Computed values

IrCoRhAl4 (Amm2)
functional: LDA
volume: 13.8 Å³/atom

Sc5Pd4Au(110) surface (P4/mmm), 9.2 Å thick layer
functional: HSE06
calculated band gap: 0.00 eV